First-principles data

Formula, Case, Method, Remark, Result
pristine anatase TiO2(101), "ordered monolayer of the sulfonic acid C12H26O3S (R-SO3H → RSO3* + H*, R = dodecyl, H* on a surface anion)", r2SCAN+rVV10 on rev-vdW-DF2 geometries, this kind of calculation missed its lab check, "packing density with the lowest energy per molecule among 2.58, 3.45 and 5.17 2.58 molecules/nm²"
the gas-phase dissociation SiH2(SiMe3)⁺ → SiH(SiMe3)⁺ + H, -, ωB97M-V//ωB97X-D3(BJ), not checked against measurements, dissociation energy at 0 K 3.50 eV
monoclinic HfO2, "Pd_Hf defect, net spin 1 μB at charge -1 and 0 μB at charge -2, in a metastable form at charge -1", r2SCAN + one-dimensional multiphonon theory with HSE06 coupling, "a lower electronic state was found; the carrier changes its orbital on the way; from an extrapolated curve; other routes probably dominate; such values missed their lab check badly, and real capture can be far faster", "direct multiphonon electron capture cross-section at 300 K, charge state -1 5.3e-23 cm²"
N on O's site in amorphous Ga-Zn oxide (Ga:Zn = 2:1), "at an O site originally bonded to Ga at 1.83 Å, Ga at 1.94 Å, Zn at 2.09 Å", HISS, "a learned potential made the glass; not checked against measurements, and a related check on crystals missed; one site in one model", "V_O filling energy per ½N2 (charge 0 vacant, -1 occupied, ε_F at the CBM, negative if energy is released) -0.70 eV; V_O filling energy per ½N2 (charge +2 vacant, -1 occupied, ε_F at the CBM, negative if energy is released) -2.84 eV"
2×1-reconstructed Ge(100) slab with both atoms of every dimer singly H-terminated, "Cl atom (in ClMoO2; bonded to Mo) of the adsorbed product of the step Ge-H* + MoO2Cl2 → Ge-MoO2Cl* + HCl, coverage 0.78 per nm²", r2SCAN ΔSCF on r2SCAN+rVV10 geometries, "its lab check passed, but had no case like this; the product may have lower forms; less sure, as electrons probably drifted into a level that the hole pulls down", "Cl 2p3/2 core-level binding energy (CLBE, from the surface's pre-adsorption vacuum level, aligned to one measured peak) 203.79 eV"
amorphous Ta2O5 with 4.7×10¹⁴ OH/cm², "reaction O-H* + Hf(NEtMe)4 → O-Hf(NEtMe)3* + HNEtMe (Hf(NEtMe)4 = tetrakis(ethylmethylamido)hafnium), 1.27 nm² cell", r2SCAN+rVV10, one patch of a glass that a learned potential made; the slab has a lower form, product-state length of the newly formed Hf–O bond 2.02 Å
Si, "Be_Si defect, in its lowest form at each charge", HSE06 hybrid DFT, -, "relaxation volume in charge state -2 with the Fermi level at the valence band maximum -7.5 Å³; relaxation volume at charge -2, Fermi level at the bottom of the conduction band -1.8 Å³; slope of defect formation energy vs. (001) biaxial tensile strain, charge state -2, Fermi level at VBM 58 meV/%; ∂E_form/∂ε for [110] uniaxial loading with free lateral relaxation, tensile strain positive, charge -2, Fermi energy at the VBM 27 meV/%"
"AlN (wurtzite), Ca content 16.7% and Si content 16.7% of cation sites", "(0001) film at +1% biaxial strain, one quasi-random Al32Ca8Si8N48 cell", DFT-LDA, not checked against measurements, static dielectric constant perpendicular to c at fixed strain 9.70; static dielectric tensor component ε_33 at fixed strain 11.11
"(0001)-oriented α-Al2O3 with a hydroxylated surface, 15.3 bridge-bonded OH per nm²", "reaction O-AlMe2* + O → O-AlMe(CH2)* + OH (hydrogen abstraction by a radical; following O-H* + AlMe3 → O-AlMe2* + CH4; the grafted Al is bonded to one O and one OH of the surface), 1.37 nm² cell", RPBE//r2SCAN+rVV10, not checked against measurements; its electronic state is in doubt; no saddle was found, overall energy barrier including desorption (largest rise from any state to a later one) 0.21 eV
elementary step AlFI3* + * → AlI3* + F* on Al3Ta(110) with Al termination, -, RPBE//rev-vdW-DF2, this method puts whole depositions too far uphill; an adsorbate has partly split, reaction energy for separately adsorbed reactants and products -0.51 eV
gas-phase DEA channel WF3(OH) + e⁻ → WF3 + OH⁻, -, B2GP-PLYP-D3(BJ)//ωB97X-D3(BJ), not checked against measurements; a ground state's spin is unsure, 0 K thermochemical threshold energy 2.92 eV
amorphous In-Ga-Zn oxide (In:Ga:Zn = 3:1:2), "H atom (neighbours In at 1.87 Å (which has 4 O), In at 2.10 Å (4 O); nearest O at 2.91 and 2.93 Å) at an O vacancy holding one H (charge +1; as H on metal; the missing O was bonded to 3 In; nearest metals In at 2.1 Å, In at 2.2 Å, In at 2.6 Å, Zn at 3.3 Å and Zn at 3.5 Å)", LAK on r2SCAN geometries, "such values missed their lab check, which had only other elements; a learned potential made the glass", quadrupolar coupling C_Q(²H) 0.052 MHz; electric field gradient asymmetry parameter 0.15